amorphous In-Zn oxide (In:Zn = 1:5), O atom (bonded to 1 In and 3 Zn; 3.39 Å from the defect) at an O vacancy holding two H (charge 0; as two H on metals; the missing O was bonded to 2 In and 2 Zn; nearest metals Zn at 2.1 Å, Zn at 2.1 Å, In at 2.2 Å, In at 2.8 Å and Zn at 3.2 Å) by r2SCAN (remark: not checked against measurements; a learned potential made the glass; with the core hole its sign may differ) -> ΔE_B(O 1s, initial state) with respect to the pristine-film O average 0.01 eV, initial-state oxygen 1s core-electron binding energy minus that of the same atom without the defect -0.08 eV
unsupported (011) nanosheet comprising 8 cationic layers of orthorhombic Pca21-ZrO2, polar axis along c, 1 O replaced by NH on each surface per 38 Å² cell by r²SCAN+rVV10 (remark: not checked against measurements; it may have no barrier to the lower form; only metastable) -> ⟨q_Bader⟩ of cations in cation layer 1 (numbered from the surface that P points to) 2.56 e, ⟨q_Bader⟩ of cations in cation layer 2 (numbered from the surface that P points to) 2.65 e, ⟨q_Bader⟩ of cations in cation layer 3 (numbered from the surface that P points to) 2.67 e, ⟨q_Bader⟩ of cations in cation layer 4 (numbered from the surface that P points to) 2.67 e, ⟨q_Bader⟩ of cations in cation layer 5 (numbered from the surface that P points to) 2.67 e, ⟨q_Bader⟩ of cations in cation layer 6 (numbered from the surface that P points to) 2.66 e
amorphous In-Ga-Zn oxide (In:Ga:Zn = 1:3:6), Zn atom (bonded to 4 O; 3.16 Å from the defect) at an O vacancy holding two H (charge 0; as two H on metals; the missing O was bonded to 4 Zn; nearest metals Zn at 1.8 Å, Zn at 2.1 Å, Zn at 2.4 Å, Zn at 2.8 Å and Ga at 3.4 Å) by LAK on r²SCAN geometries (remark: such values missed their lab check; a learned potential made the glass) -> C_Q(⁶⁷Zn) 31.5 MHz
La,Y-codoped polar orthorhombic (Pca2_1) Hf0.5Zr0.5O2 with La on 6.25% and Y on 6.25% of the cation sites and compensating vacancies on 3.12% of the O sites, fully relaxed, one Hf14Zr14La2Y2O62 special quasirandom structure (SQS), single-domain, x_1 along the long axis and x_3 along P, with P referenced to fluorite by HSE06 (remark: not checked against measurements) -> elastic stiffness coefficient c44 (Voigt notation) 76 GPa, elastic stiffness coefficient c55 (Voigt notation) 58 GPa, elastic stiffness coefficient c66 (Voigt notation) 94 GPa